First-principles data

C1 N1 Ta1 V1 (P63mc) | DFT (PBEsol) | elastic stiffness c33 612.4 GPa | elastic stiffness c44 162.5 GPa | Hill-averaged Poisson ratio 0.252 | isotropic aggregate V_P 7.176 km/s | polycrystalline shear wave velocity 4.132 km/s | Debye temperature (elastic) 636.2 K